polar o-HfO2 co-doped on the cation sublattice with Lu (6.25%) and Nb (6.25%), cell relaxed to zero stress, single Hf28Lu2Nb2O64 SQS, all units switched together through Pbcm, oxygen penetrating the cation planes; LDA (remark: the same calculation in r2SCAN+rVV10 missed its lab check; real films switch at far lower fields); homogeneous-switching coercive field from the path's steepest slope, forward 18.2 MV/cm; intrinsic coercive field for backward switching, from the steepest slope of the energy path 18.2 MV/cm